Crystal & System & Functional & Remark & Result \\
\hline
subsurface interstitial O under the Rh(111) surface & 1.8 O atoms/nm², most stable site 2.15 to 4.3 Å deep & rev-vdW-DF2 & - & vertical position of O above the clean surface's outermost atoms -2.72 Å; O–Rh nearest-neighbour distance 1.89 Å; q$_{Bader}$(O) -0.81 e \\
interstitial O in the subsurface of Si-terminated C54-TiSi$_{2}$(111) & axes a < b < c, the most weakly bound atom of an adsorbed layer of 10.3 O atoms/nm² (7 per cell), with the others left on the surface, most stable site 2.15 to 4.3 Å deep & rev-vdW-DF2 & the clean surface is partly reconstructed & vertical position of O above the clean surface's outermost atoms -3.75 Å; O–Si nearest-neighbour distance 1.74 Å; O–Ti nearest-neighbour distance 1.98 Å; nearest-neighbor O–O distance between this atom and the rest of the layer 3.88 Å; q$_{Bader}$(O) -1.62 e \\
O_Ni defect 0.7 Å beneath the Si-terminated (111) surface of NiSi$_{2}$ & oxygen relaxes away from the ideal site & rev-vdW-DF2 & - & vertical position of O above the clean surface's outermost atoms 0.89 Å; O offset from the lattice site 1.75 Å; O–Si nearest-neighbour distance 1.72 Å; q$_{Bader}$(O) -1.56 e; largest atomic displacement in the host lattice 0.72 Å \\
atomic O on the Ir(111) surface & the most weakly bound atom of an adsorbed layer of 10.3 O atoms/nm² (6 per cell), with the others left on the surface, most stable site & rev-vdW-DF2 & - & vertical position of O above the clean surface's outermost atoms 1.35 Å; O–Ir nearest-neighbour distance 2.06 Å; nearest-neighbor O–O distance between this atom and the rest of the layer 2.73 Å; q$_{Bader}$(O) -0.68 e \\
O* on Al/Rh-terminated RhAl(110) & oxygen overlayer of 10.6 atoms/nm² (8 per cell), most loosely bound atom at its most stable binding site, others left adsorbed & rev-vdW-DF2 & the layer reconstructs the surface, and other reconstructions may be lower & vertical position of O above the clean surface's outermost atoms 0.93 Å; O–Al nearest-neighbour distance 1.78 Å; nearest-neighbor O–O distance between this atom and the rest of the layer 2.87 Å; q$_{Bader}$(O) -1.45 e \\
O in place of one Ru atom 4.2 Å below the Ru(0001) surface & O relaxes off the site & rev-vdW-DF2 & - & vertical position of O above the clean surface's outermost atoms -5.18 Å; O offset from the lattice site 0.99 Å; O–Ru nearest-neighbour distance 2.00 Å; q$_{Bader}$(O) -0.84 e; largest atomic displacement in the host lattice 0.06 Å \\
Al/Co-terminated CoAl(110) with O in a subsurface interstitial position & 1.5 O nm⁻², minimum-energy site for 2.15 Å ≤ depth ≤ 4.3 Å & rev-vdW-DF2 & - & vertical position of O above the clean surface's outermost atoms -2.27 Å; O–Co nearest-neighbour distance 1.83 Å; O–Al nearest-neighbour distance 1.89 Å; q$_{Bader}$(O) -1.58 e \\
interstitial O atom beneath the Al$_{3}$Ta(110) surface with Al termination & least strongly bound atom of the O adlayer (10.0 nm⁻², 7 per cell), lowest-energy site at a depth of up to 2.15 Å, other adatoms remaining on the surface & rev-vdW-DF2 & metastable, as a structure with another adatom moved lies over 1 eV lower & vertical position of O above the clean surface's outermost atoms -0.73 Å; O–Al nearest-neighbour distance 1.89 Å; O–Ta nearest-neighbour distance 2.17 Å; nearest-neighbor O–O distance between this atom and the rest of the layer 2.56 Å; q$_{Bader}$(O) -1.64 e \\
O_Si defect in the topmost plane of the Si-terminated (10-12) surface of NbSi$_{2}$ & oxygen relaxes away from the ideal site & rev-vdW-DF2 & - & vertical position of O above the clean surface's outermost atoms 0.36 Å; O offset from the lattice site 1.69 Å; O–Nb nearest-neighbour distance 1.93 Å; q$_{Bader}$(O) -1.04 e; largest atomic displacement in the host lattice 0.25 Å \\
substitutional O at a site 4.5 Å below the Ti(0001) surface & oxygen relaxes away from the ideal site & rev-vdW-DF2 & magnetic, but relaxed without spin & vertical position of O above the clean surface's outermost atoms -3.37 Å; O offset from the lattice site 2.04 Å; O–Ti nearest-neighbour distance 2.04 Å; q$_{Bader}$(O) -1.38 e; largest atomic displacement in the host lattice 0.18 Å \\
O in place of one Al atom 2.1 Å below the Al/Ni-terminated NiAl(110) surface & O relaxes off the site & rev-vdW-DF2 & metastable, as the impurity lies over 1 eV lower away from the site & vertical position of O above the clean surface's outermost atoms -2.19 Å; O offset from the lattice site 2.22 Å; O–Al nearest-neighbour distance 1.89 Å; O–Ni nearest-neighbour distance 1.90 Å; q$_{Bader}$(O) -1.55 e; largest atomic displacement in the host lattice 0.46 Å \\
O in place of one Ti atom 3.8 Å below the Si/Ti-terminated Ti5Si3(0001) surface & O relaxes off the site & rev-vdW-DF2 & - & vertical position of O above the clean surface's outermost atoms -4.46 Å; O offset from the lattice site 1.38 Å; O–Si nearest-neighbour distance 1.76 Å; O–Ti nearest-neighbour distance 2.04 Å; q$_{Bader}$(O) -1.46 e; largest atomic displacement in the host lattice 0.30 Å \\